Calculated properties

When a neutral Al interstitial (Al(i)) in hexagonal close-packed Al (cell size N_atoms = 72) is calculated with r2SCAN, the density of states within about 0.4 eV of the Fermi energy is 0.441 states/eV per atom.
When a neutral Zr-on-Al antisite (site 2 of 3) in D023 ZrAl3 in I4/mmm (32-atom cell) is calculated with PBEsol, the density of states within about 0.4 eV of the Fermi energy is 0.319 states/eV per atom.
We ran r2SCAN on a neutral Ti vacancy (V(Ti)) in HfN3TiZr in No. 156 (cell size N_atoms = 24) and found that its density of states within about 0.4 eV of the Fermi energy is 0.285 states/eV per atom.
We ran LDA on a neutral Te vacancy (V(Te)) (next to 3 Nb) in NbTe4W in No. 187 (cell size N_atoms = 24) and found that its density of states within about 0.4 eV of the Fermi energy is 0.278 states/eV per atom.
We ran PBE on a neutral W vacancy in WMoN2 in P3m1 (36-atom cell) and found that its density of states within about 0.4 eV of the Fermi energy is 0.606 states/eV per atom.
We ran WC on LiMg2Mn3O8 in No. 160 and found that its density of states within about 0.4 eV of the Fermi energy is 0.224 states/eV per atom, its spin polarisation of the electronic states near the Fermi level is -82.83 % and its max. atomic spin moment ms is 2.201 μB.
We ran r2SCAN+rVV10 on a neutral Co vacancy (V(Co)) (site 1 of 2) in Co6MoTi in No. 187 (cell size N_atoms = 24) (remark: doubtful) and found that its density of states within about 0.4 eV of the Fermi energy is 0.885 states/eV per atom, its spin polarisation of the electronic states near the Fermi level is -38.67 %, its net spin magnetization integrated over the cell is 10.45 μB and its max. atomic spin moment ms is 1.226 μB.
When substitutional Ge on the Al site (Ge(Al)) (next to 6 Al and 6 V) in Al2C2TiV3 in No. 156 (sublattice concentration 1/8) is calculated with PBEsol, the density of states within about 0.4 eV of the Fermi energy is 0.523 states/eV per atom.